Computed values

According to B3LYP-D4/C-PCM, the third intermediate in the aqueous oxidation of the Ge-Ge bond of GeF3-GeH3 (a cluster model of germanium) by peracetic acid (3 further explicit waters, etchant at 1 mol/L, multistep oxidation; at this point: with the bond broken and nothing in its place) has a r(Ge–Ge_leaving) of 5.082 Å.
According to RPBE, Ge migration in bulk fcc Au (remark: the same calculation in r2SCAN missed its lab check) has a substitutional germanium energy relative to the most stable germanium state there of 0.00 eV and a relative energy of the substitutional Ge–vacancy pair on Au sites, referenced to the most stable Ge state there of 0.23 eV.
At the r2SCAN-D4//ωB97X-D3(BJ) level, the gas-phase ion-pair formation e⁻ + InMeF(dmp) → InF(dmp)⁺ + CH3⁻ + e⁻ (dmp: 3-dimethylaminopropyl) (remark: not checked against measurements) shows a thermochemical threshold at 0 K of 8.63 eV.
According to r2SCAN, a N substitutional on O in c-In₂O₃ (most favourable atomic arrangement for each defect charge) (remark: not checked against measurements) has a relaxation volume (charge state +2, electron reservoir at the VBM) of 6.9 Å^3 and a relaxation volume at charge +2, Fermi level at the bottom of the conduction band of 17.7 Å^3.
At the r2SCAN level, the (3 1 1) TiN surface [#225] (asymmetric N/Ti-terminated (1×1) slab, 15.3 Å thick, cut across a 0.64 Å interlayer gap and relaxed) (remark: r2SCAN probably overstates the clean faces' magnetism) shows a workfunction (on the side cut with N outermost) of 4.37 eV and a workfunction (on the side cut with Ti outermost) of 3.53 eV.
According to r2SCAN+rVV10, the reaction HfCp(OMe)3 → HfC8H14O3(H)* (in which the surface's O-H bond parts, with what it took from the surface in brackets; HfCp(OMe)3 = (cyclopentadienyl)trimethoxohafnium) on a-Ta₂O₅ (4.7 OH/nm²) (supercell area of 1.27 nm²) (remark: not checked against measurements; one patch of a glass that a learned potential made; the slab has a lower form) has a ΔE_rxn (separated reactants → adsorbed products) of -2.31 eV.
At the r2SCAN+rVV10 level, monoclinic ZrO₂, space group P21/c, doped with thulium (12.5% of cation sites) and containing 3.12% compensating oxygen vacancies (zero stress, one Zr₂₈Tm₄O₆₂ special quasirandom structure (SQS)) shows an effective coordination number around Tm of 6.8, an average bond length of Tm of 2.256 Å, an effective coordination number around Zr of 6.4, an average bond length of Zr of 2.132 Å, an effective coordination number around O of 3.4 and an average bond length of O of 2.145 Å.
At the LAK on r2SCAN geometries level, an O atom (bonded to 1 In, 1 Ga and 1 Zn; 3.67 Å from the defect) at an O vacancy (charge +2; the missing O was bonded to 2 In, 1 Ga and 1 Zn; nearest metals Ga at 2.2 Å, Zn at 2.4 Å, In at 2.4 Å, In at 3.0 Å and Zn at 3.4 Å) in amorphous InGaZnO4 (remark: such values missed their lab check; a learned potential made the glass; the sign means little, as η is near 1) shows a ¹⁷O quadrupole coupling C_Q (eQV_zz/h) of -4.52 MHz.